Simulation summary

a (1 1 0)-oriented rock-salt LaSe surface (12.8 Å thin film) was studied in r²SCAN+D3(BJ), where its electronic density of states near the Fermi level (within about 0.2 eV) equals 0.588 states/eV per atom.
Within GGA-PBE, Ti substituting for Hf in HfVO4 [Cmmm] (1 in 4) (remark: doubtful: it includes the strain energy of another functional's geometry) is found to have a substitution energy of 0.91 eV.
Within GGA-PBE, a neutral O monovacancy (next to 1 W) in tetragonal tungsten molybdenum oxide (WMoO6) [P4mm] (biaxially strained by -1.5% in the (001) plane, supercell of 32 atoms, pure-element chemical potentials) is found to have an E_f of 3.10 eV.
The (100) surface of Si2CGe [P-4m2] (8.7 Å film) was studied in GGA-PBEsol, where its vacuum work function equals 4.46 eV.
Within r²SCAN, cubic Al4SbAs3 [P-43m] is found to have an average volume per atom of 24.4 Å3/atom.
Within LDA, monoclinic B2PN [Cm] is found to have a mh* (harmonic average over directions) of 0.480 m0, a Voigt–Reuss–Hill shear modulus of 207.3 GPa, a Hill Young's modulus EH of 482.5 GPa, a largest normal-mode wavenumber at the simulation cell's Brillouin-zone center of 996.3 cm⁻¹, a BN–BP mixing energy (P63mc endmembers as reference) of 525.3 meV atom⁻¹ and a Poisson's ratio from the Hill-averaged bulk and shear moduli of 0.164.
a (1 0 0)-oriented tetragonal ZrSiS surface [P4/nmm] (10.5 Å thin film) was studied in GGA-PBEsol (remark: doubtful: it includes the strain energy of another functional's geometry), where its γ_surf equals 1.79 J/m2.
tetragonal InAgSe2 was studied in LDA, where its incompressibility equals 60 GPa. As measured, InAgSe2 (I-42d) has a bulk modulus of 42 GPa (chalcopyrite).
A P-on-S substitution in tetragonal GeSiS4 [I-4] (sublattice concentration 1/20) was studied in HSE06@PBE (remark: doubtful), where its calculated widest DOS gap near the Fermi level EF equals 1.720 eV.
Within GGA-PBE, a Cl-on-O substitution in cubic copper oxide (Cu2O) [Pn-3m] (sublattice concentration 1/8) is found to have an a of 4.404 angstrom, an average nearest-neighbor distance at the 4-coordinate dopant site of 2.218 angstrom and a relative change in volume per atom of 7.557 %.
bcc In was studied in GGA-PBE, where its electronic density of states near the Fermi level (within about 0.4 eV) equals 0.450 states/eV per atom.
Within r²SCAN, the (001) surface of ZrTi2N3 [Immm] (13.8 Å film) is found to have an electronic density of states near the Fermi level (within about 0.2 eV) of 0.368 states/eV per atom.
Within RPBE, hexagonal intermetallic HfNi3 [P63/mmc] is found to have an electronic density of states near the Fermi level (within about 0.2 eV) of 0.251 states/eV per atom.
a (1 1 0)-oriented tetragonal intermetallic V2MnFe surface [P4/mmm] (4.0 Å thin film) was studied in r²SCAN (remark: doubtful), where its γ_surf equals 3.30 J/m2.
Within GGA-PBE, a neutral Zr interstitial in ZrSn3S8 [R-3m] (24-atom cell, from the pure elements) is found to have an E_f of -4.04 eV.
A sheet of monoclinic Ni3Cl5Br [Cm] (layer count 2) was studied in vdW-DF2 (remark: doubtful), where its electron affinity χ equals 5.94 eV.
Within HSE06@PBE, a (11-20)-oriented surface of rhombohedral bismuth antimonide (BiSb) [R3m] (4.5 Å thin film) (remark: doubtful: the step to a band edge, which was taken from another method's bands, may not hold here) is found to have an electron affinity χ of 4.13 eV.
Within HSE06@PBE, a (0 0 1)-oriented surface of tetragonal tin fluoride (SnF2) [P41212] (10.6 Å thin film) is found to have an electron affinity χ of 2.09 eV.
A neutral Si-on-Ge antisite in monoclinic Ti2SiGe [P2/m] (relative to the pure elements, supercell of 24 atoms) was studied in LDA (remark: doubtful: it includes the strain energy of another functional's geometry), where its E_f equals -0.01 eV.
Within GGA-PBEsol, SnGe5C6 [P31m] is found to have a hardness (Vickers, empirical estimate) of 20.98 GPa, a polycrystalline longitudinal sound velocity of 7.666 km s⁻¹, a polycrystalline transverse sound velocity of 4.756 km s⁻¹ and a Debye temperature ΘD from the average sound velocity of 673.0 K.
Within GGA-PBE, the (010) surface of FeNiB2 [Pmc21] (7.8 Å film) (remark: doubtful: it includes the strain energy of another functional's geometry) is found to have a γ_surf of 2.69 J/m2.
Within RPBE+U, Li7TaO6 [R3] is found to have a calculated widest DOS gap near the Fermi level EF of 4.650 eV and a calculated energy gap between occupied and unoccupied states of 4.650 eV.
Within rev-vdW-DF2, a Nb-on-Mo substitution (site 2 of 4) in trigonal MoSeTe [P3m1] (8.33% Nb substitution) is found to have a calculated widest DOS gap near the Fermi level EF of 0.352 eV and a calculated energy gap between occupied and unoccupied states of 0.000 eV.
Within r²SCAN, a (1 0 0)-oriented surface of tetragonal cadmium zinc telluride (CdZn2Te3) [I-4m2] (8.8 Å thin film) is found to have an electron affinity χ of 3.38 eV.